{"compound": "TiNbMoSi", "space_group": "P4mm", "method": "DFT-PBEsol", "remark": "without LO-TO splitting", "top zone-centre optical mode [1/cm]": 312}
{"compound": "BaHgGa2Al", "space_group": "I-4m2", "system": "on the lattice of BaZnGa2Al", "method": "DFT-PBEsol", "wavenumber of the lowest-lying optical phonon at the Brillouin zone centre (negative if imaginary) [1/cm]": 58.12}
{"compound": "Pd", "space_group": "Fm-3m", "system": "-0.75% biaxial strain in the (111) plane", "method": "PBEsol+DMFT", "largest local d moment surviving at long times in the paramagnet [μB]": 0.140, "largest instantaneous d-shell magnetic moment [μB]": 0.741, "quasiparticle mass enhancement factor m*/mb": 1.301}
{"compound": "YIrCoSi2", "space_group": "I-4m2", "method": "PET-OMat-S (machine-learned potential)", "heat of formation [eV/atom]": -0.96}
{"compound": "Hf3TiTa4Ge4", "space_group": "I4mm", "method": "DFT (LDA)", "remark": "doubtful: it includes the strain energy of another functional's geometry", "formation energy referenced to the P4/nmm phases of HfTaGe and TiTaGe [meV/atom]": 7.630}
{"compound": "IrPd", "space_group": "P-6m2", "method": "DFT-PBEsol", "bulk modulus B [GPa]": 292}
{"compound": "Sn2GeSi9", "space_group": "P3m1", "method": "LAK", "calculated band gap Eg [eV]": 0.00}
{"compound": "BaAl2PtAu", "space_group": "I4mm", "method": "optB88-vdW", "average volume per atom [A^3/atom]": 22.9}
{"compound": "Ga2GeTe", "space_group": "I-42d", "method": "DFT-HSE06", "heat of formation [eV/atom]": -0.25}
{"compound": "zinc telluride (ZnTe)", "space_group": "P6422", "system": "-2.4% uniaxial strain along [1-100], other dimensions held", "method": "DFT-PBEsol", "E_strained − E_unstrained [meV/atom]": 5.210, "axial stress under uniaxial loading (tensile positive) [GPa]": -2.303}
{"compound": "Ca6Si2SO", "space_group": "C2/m", "method": "HISS", "average volume per atom [A^3/atom]": 24.3}
{"compound": "Na2LaBiS4", "space_group": "P2/m", "system": "+1% uniaxial strain along [100]", "method": "DFT-PBEsol", "static relative permittivity": 27.7}